Calculated properties

We ran r²SCAN on Rh4 Si2 Zr1 (Pnma, No. 62) and found that its enthalpy of formation is -1.00 eV atom⁻¹.
We ran r2SCAN+rVV10 on Ba1 Li1 Nd1 S3 (Pnma, No. 62) and found that its enthalpy of formation is -2.23 eV atom⁻¹.